(010) orthorhombic BaCaSn surface (space group Pnma, #62), 7.9-Å-thick slab by DFT-PBEsol => ionization potential 3.03 eV
BaH4O2Br2 (space group C2/c), (001) surface, 3.8 Å film by HSE12s => ionization potential 7.21 eV
Th2S2SeH2, Ce atom occupying a Th lattice site in a sheet, with 12.5% cerium by DFT-r2SCAN (remark: doubtful) => ionization potential 7.51 eV
LaHI2, neutral missing La atom in a sheet, 64-atom supercell by HSEsol => ionization potential 6.82 eV
(100) orthorhombic BeZnS2 surface (space group Pna21, #33), 9.3-Å-thick slab by DFT-PBEsol => ionization potential 6.20 eV
(100) orthorhombic Sr2CdAs2 surface (space group Cmc21, #36), 4.4-Å-thick slab by DFT-PBEsol => ionization potential 3.12 eV
(11-20) trigonal MgYAlGe2 surface (space group P3m1, #156), 6.4-Å-thick slab by HISS => ionization potential 4.47 eV
LuInO3 (space group Pnma), (001) surface, 10.8 Å film by DFT-HSE06 => ionization potential 6.74 eV
Tl2O (space group R-3m), sheet, 1 layer by r2SCAN+rVV10 => ionization potential 5.04 eV
InBP2 (space group P3m1), (11-20) surface, 9.0 Å film by r2SCAN+SOC => ionization potential 4.97 eV
(0001) rhombohedral Mg3V2O8 surface (space group R-3m, #166), 9.1-Å-thick slab by HSEsol => ionization potential 8.07 eV
(010) monoclinic K2HOCl surface (space group P21/m, #11), 8.3-Å-thick slab by r2SCAN+D3(BJ) => ionization potential 5.05 eV
(001) scheelite-type BaMoO4 surface, 12.6-Å-thick slab by r2SCAN+rVV10 => ionization potential 7.13 eV
rhombohedral Po2Bi2S (space group R-3m, #166), 2D sheet, 2 ML by HSEsol => ionization potential 5.15 eV
(100) tetragonal AlBN2 surface (space group P-4m2, #115), 9.8-Å-thick slab by DFT (LDA) => ionization potential 5.84 eV
(100) orthorhombic CrAsTe surface (space group Pca21, #29), 6.3-Å-thick slab by SCAN+rVV10 => ionization potential 5.30 eV
(100) tetragonal Sr2ScO3F surface (space group P4/nmm, #129), 8.0-Å-thick slab by DFT-HSE06 => ionization potential 5.41 eV
(11-20) rhombohedral CdCN2 surface (space group R-3m, #166), 5.3-Å-thick slab by DFT-PBEsol => ionization potential 5.03 eV
(100) orthorhombic Pb3CdS4 surface (space group Imm2, #44), 4.1-Å-thick slab by SG4 => ionization potential 4.92 eV
(001) orthorhombic KInS surface (space group Cmcm, #63), 12.0-Å-thick slab by DFT-r2SCAN => ionization potential 3.80 eV
(110) cubic Fr2NaInF6 surface (space group Fm-3m, #225), 6.4-Å-thick slab by HISS => ionization potential 9.53 eV
(100) wurtzite-derived Mg2SbN3 surface (space group Cmc21, #36), 5.1-Å-thick slab by DFT-PBEsol => ionization potential 4.72 eV
RbAuC2 (space group P4/mmm), (110) surface, 9.5 Å film by DFT-PBEsol => ionization potential 4.70 eV
(100) monoclinic Al2S3 surface (space group C2/m, #12), 7.4-Å-thick slab by DFT-PBEsol => ionization potential 6.17 eV